DFT results

| Formula | Symmetry | System | Method | Work function [eV] |
|---|---|---|---|---|
| tetragonal Ca1 La4 N4 (001) | I4/m, #87 | 10.5 Å thick film | AM05 | 1.02 |
| monoclinic Pd5 Pt1 (010) | C2/m, #12 | 8.2 Å thick film | TM | 4.88 |
| monoclinic Al4 Mg2 Sr3 (010) | C2/m, #12 | 9.6 Å thick film | BEEF-vdW | 3.44 |
| cubic Al2 O1 Sc6 (111) | Fm-3m, #225 | 20.2 Å thick film | r2SCAN meta-GGA | 3.88 |
| trigonal Co1 Fe1 Ni2 (10-10) | P-3m1, #164 | 4.3 Å thick film | DFT (PBEsol) | 5.04 |
| tetragonal Cr1 Mn3 V4 (110) | P4/mmm, #123 | 8.0 Å thick film | HSE06 hybrid DFT | 4.99 |
| hexagonal Ta1 Zn3 (10-11) | P6_3/mmc, #194 | 9.4 Å thick film | r2SCAN meta-GGA | 4.39 |
| tetragonal Au4 Cu5 Ni1 (110) | P4/mmm, #123 | 4.1 Å thick film | r²SCAN+rVV10 | 5.16 |
| SrPtGe | P213 | (001) surface, 9.9 Å film | DFT (PBEsol) | 3.42 |
| orthorhombic Au2 Sc1 Si1 (001) | Cmcm, #63 | 10.4 Å thick film | r2SCAN meta-GGA | 4.85 |
| Au3Ag2Zn2 | C2/m | (001) surface, 12.6 Å film | optB88-vdW | 4.77 |
| Ca2Pd2In3 | C2/m | (100) surface, 9.5 Å film | r2SCAN meta-GGA | 3.39 |